Calculated properties

crystal	space group	method	conduction-band effective mass [m₀]
C₆Si₅Sn	Pm	DFT (PBE)	0.29